Y2Al3Si2 (space group C2/m, #12) by r²SCAN → rms displacement along one axis at 0 K (Y) 0.036 Å, rms displacement along one axis at 0 K (Al) 0.056 Å, rms displacement along one axis at 0 K (Si) 0.049 Å
GaSi3C3N (space group Pm, #6) by r²SCAN → mean longitudinal polar phonon 109 meV
zinc iodate (space group P2_1, #4), holes by r2SCAN + spin-orbit coupling → Seebeck coefficient at 900 K (doping 1e+18 per cm³) 825 μV/K, Seebeck coefficient at 900 K (doping 1e+19 per cm³) 626 μV/K, Seebeck coefficient at 900 K (doping 1e+20 per cm³) 428 μV/K, Seebeck coefficient at 900 K (doping 1e+21 per cm³) 230 μV/K
Y4TiSi2O9F6 (space group Cmcm, #63), at a temperature of 300 K by r²SCAN → frequency below which heat is carried in 100 nm grains (50%) 75 cm-1, frequency below which heat is carried in 100 nm grains (90%) 251 cm-1
zinc phosphorus triselenide (space group R-3, #148) by r2SCAN + spin-orbit coupling → undoped Seebeck coefficient (900 K) -547 μV/K
monoclinic K3NaCr2O8 by r²SCAN → mean on site force constant (K) 38 N/m, mean on site force constant (Na) 58 N/m, mean on site force constant (Cr) 1024 N/m, mean on site force constant (O) 261 N/m
CuMg2F6 (space group P42/mnm) by r2SCAN and HSE06 → strongest infrared line 491 cm-1, strongest infrared line's intensity 751 km/mol, total infrared intensity 2345 km/mol, highest polar longitudinal frequency 620 cm-1
K2CaV2O7 (space group P-1), holes by HSE06 + spin-orbit coupling (remark: The holes are so heavy that they may hop rather than move in bands, which the calculation assumes) → Seebeck coefficient at 900 K (doping 1e+18 per cm³) 796 μV/K, Seebeck coefficient at 900 K (doping 1e+19 per cm³) 597 μV/K, Seebeck coefficient at 900 K (doping 1e+20 per cm³) 399 μV/K, Seebeck coefficient at 900 K (doping 1e+21 per cm³) 200 μV/K
SrBi2O4 (space group I4_1, #80) by r²SCAN (remark: signs depend on the cell's orientation) → Pockels coefficient (r33) -7.05 pm/V, Pockels coefficient (r41) 2.30 pm/V, Pockels coefficient (r51) -1.82 pm/V, Pockels coefficient (r13) -0.62 pm/V
CuInSeS (space group I2_12_12_1, #24) by r²SCAN (remark: without LO-TO splitting) → highest zone-center phonon frequency 300 cm⁻¹
CdSe2O5 (space group C2/c, #15), holes by HSE06 + spin-orbit coupling → highest power factor over relaxation time (300 K) 16 ×10¹⁰ W/(m K² s), highest power factor over relaxation time (600 K) 27 ×10¹⁰ W/(m K² s), highest power factor over relaxation time (900 K) 32 ×10¹⁰ W/(m K² s)
PbYCuS3 (space group Pnma, #62) by HSE → electronic permittivity 7.91, refractive index 2.81, birefringence 0.121, reflectance below the gap 0.226, electronic polarisability 21.8 Å³ per formula unit